Calculated properties

compound & space group & case & method & remark & calculated bandgap [eV] & observed \\
\hline
Ti$_3$Pt$_4$Bi$_4$ & I$\bar{4}$2m & - & evGW0@r2SCAN & - & 0.64 & - \\
SiSeS & P4/mbm & - & HISS+SOC & - & 0.00 & - \\
LaMnSiN & P4/nmm & - & DFT-HSE06 & - & 0.00 & - \\
Hf3Co8Au & R3m & - & optB88-vdW & - & 0.00 & - \\
pyrite-type GeN$_2$ & Pa$\bar{3}$ & under uniaxial strain of -3% in the [111] direction, other dimensions fixed & evGW@r2SCAN & - & 4.72 & - \\
InSiGe$_2$C$_3$N & Pm & constrained to the GaSiGe$_2$C$_3$N lattice & HISS+SOC & - & 3.65 & - \\
Cu$_2$HgTiS$_4$ & I$\bar{4}$2m & under uniaxial strain of +2.25% in the [100] direction, other dimensions fixed & MS1 & - & 0.38 & - \\
TaNb$_2$Mo$_3$ & P2/m & (001) in-plane biaxial strain of -1.5%, no out-of-plane cell relaxation & DFT-PBEsol & - & 0.00 & - \\
YCoZn$_4$ & F$\bar{4}$3m & at p = 10 GPa & DFT (LDA) & - & 0.37 & - \\
C10H20MgO12 & P-1 & - & HLE17 & - & 3.63 & - \\
HfCo$_4$Ge$_6$ & I$\bar{4}$2m & - & DFT-PBEsol & - & 0.00 & - \\
W$_2$MoSi$_2$ & P4/mbm & - & DFT-HSE06 & - & 0.00 & - \\
Sr$_3$BiO$_6$ & R$\bar{3}$ & uniaxially strained by +1% along [0001] & DFT-PBEsol & - & 0.00 & - \\
FePt$_2$Mn$_6$ & C2/m & - & DFT-PBEsol & not the ground state; doubtful & 0.00 & - \\
ZrCrAl$_6$ & P4/mmm & - & DFT-HSE06 & - & 0.00 & - \\
B1 indium nitride & - & - & DFT-HSE06 & - & 1.10 & InN (phase not stated): band gap = 0.7 eV (approximate, revised value) \\